* TaNbInC [P-6m2]: r2SCAN+SOC E_f -0.5 eV atom⁻¹
* HfPtSSe3 [Pm]: OFR2 (remark: doubtful) CBM effective mass 0.34 m_e
* Zn2Sn [Fm-3m]: DFT-PBEsol E_f 0.2 eV atom⁻¹
* Cu2CaSiS3Se [Cm]: r2SCAN+SOC E_f -1.0 eV atom⁻¹